| formula | symmetry | theory | Debye temperature derived from elastic moduli [K] | measured |
|---|---|---|---|---|
| Al$_2$LuScO$_6$ | P-3m1 | GGA-PBEsol | 626.3 | - |
| AlInCaF$_6$ | P312 | r²SCAN | 219.1 | - |
| CoAu2CuBi2 | C2/m | PET-OMat-S (machine-learned potential) | 167.4 | - |
| CaTi2O4-type magnesium aluminate | - | GGA-PBEsol | 915.6 | MgAl2O4 (spinel, Fd-3m): Debye temperature = 862 K (single crystal, 298 K, from elastic constants, natural, ordered) |